Computed values

When Y2Pt4Ga3 (space group Cmce, orthorhombic) is calculated with r²SCAN, the interband ε2 (0.5 eV) is 61, the interband ε2 (0.75 eV) is 51, the interband ε2 (1 eV) is 42, the interband ε2 (1.25 eV) is 27, the interband ε2 (1.5 eV) is 22 and the interband ε2 (2 eV) is 17.

We ran HSE06 on Mg3FeO4 (space group C2/m, monoclinic) and found that its theoretical least direct gap is 3.53 eV.

When C15H12S8 (space group P2_1/c, monoclinic) is calculated with r2SCAN+rVV10 shifted to the HSE06 gap, the refractive index at long wavelengths is 2.00, the electronic permittivity is 4.01, the refractive index at 589 nm is 2.10, the birefringence at long wavelengths is 0.322, the birefringence at 589 nm is 0.371 and the onset of direct absorption at 1 per μm is 2.66 eV.

We ran r²SCAN on SrNiIn4 (space group Cmcm) and found that its states at the Fermi level is 0.37 per eV per atom.

We ran r²SCAN on Zr5NbC5 (space group C2/m) and found that its nearest neighbours (Zr–C) is 2.25 Å and its nearest neighbours (Nb–C) is 2.30 Å.

We ran r2SCAN+U on alpha-Sr2VO4 and found that its mean spins with what they induce (V) is 1 μB.

When TiCoZn2 (space group Pmmn, orthorhombic) is calculated with r²SCAN, the largest spin moment within a sphere is 1.27 μB.

When LuF3 (space group P-3m1, trigonal) is calculated with HSE06, the theoretical band gap is 9.43 eV.